DFT results

At the HSE06, on the structure from r2SCAN level, trigonal Ba2 Ca1 O3 (No. 164) shows an electronic contribution to the relative permittivity at the HSE06 level of 3.65.
According to HSE06, trigonal Na1 O6 Sb1 Te1 (No. 163) has a calculated bandgap energy of 4.4 eV.
According to AMSET without the carriers' screening of phonons (r2SCAN's bands fitted to HSE06's, with spin-orbit coupling), triclinic Nb2 Si1 Te4 (No. 2) has a ratio of POP to total scattering rate for holes in the pristine crystal at T = 600 K of 83 %, a thermoelectric power factor (PF) anisotropy ratio, best/worst axis, with hole doping optimized for the best axis (AMSET, T = 600 K) of 1.4, a doping-optimised p-type AMSET power factor along the most favourable axis at 600 K of 41.0 μW/(cm K²), a hole conductivity σp from AMSET (10¹⁹ holes/cm³, 600 K) of 117 S/cm and an AMSET-calculated mobility at 600 K for a hole concentration of 10¹⁹ cm⁻³ of 65 cm²/Vs.
At the linear response in LDA level, rhombohedral Ba2 K2 Pt1 (No. 166) shows a max. Stoner factor of 0.42.
At the r2SCAN with independent particles and HSE06's gap, at long wavelengths level, rhombohedral Cd2 O4 Si1 (No. 148) shows a zero-frequency birefringence at the independent-particle level of 0.024 and a static refractive index in the independent-particle approximation of 1.71. As measured, Cd2 O4 Si1 (Fddd) has a size of the birefringence of 0.014 (at 589 nm).
At the r2SCAN+rVV10 level, CuCd2GaTe4 (I-42m) shows a bulk modulus K of 49 GPa.
At the r2SCAN+rVV10 level, hexagonal As3 Cl1 Sr5 (No. 193) shows a volume of 29 Å³ per atom.
At the PBEsol level, hexagonal Co13 Pt3 (No. 187) shows a highest magnetic moment on any atom of 1.75 μB, a μ0M of 1.46 T, an abs(P(EF)) of 67 % and a lowest energy among non-FM spin configurations, referenced to FM of 207 meV per magnetic atom.
According to r2SCAN, the (31-1) surface of Be2Sn2As3P (C2) has a surface energy σ of 0.9 J/m2.
At the r2SCAN level, tetragonal In1 Mn2 Ti3 (No. 123) shows a formation energy per atom of -0.2 eV/atom.
At the r2SCAN level, monoclinic Ba3 O15 Ta4 Ti1 (No. 7) shows a crystallographic density Dx of 7.50 g/cm^3, a decomposition energy (negative if stable) of 7 meV per atom and a crystal binding energy relative to isolated atoms of 7.01 eV/atom.
According to HSE06, rhombohedral Al6 Ir1 O12 (No. 148) (temperature: 300) has a four-phonon scattering fraction for heat-carrying phonons at 300 K (BTE, HSE06) of 2.9 % and a κ-weighted median phonon MFP (HSE06, BTE, 300 K) of 43.5 nm.